Within r²SCAN, In2Bi2La2O (I4/mmm, no. 139) is found to have an elastic stiffness c33 of 107.0 GPa, an elastic stiffness c44 of 7.88 GPa, an isotropic Poisson ratio (VRH) of 0.353, a polycrystalline longitudinal elastic wave velocity v_l of 2.823 km/s, a polycrystalline transverse sound velocity of 1.346 km/s and a Debye temperature Θ_D from the average sound velocity of 145.9 K.

MgHg3CdSe5 (Imm2, no. 44) was studied in GGA-PBEsol, where its volume equals 28.3 Å3/atom.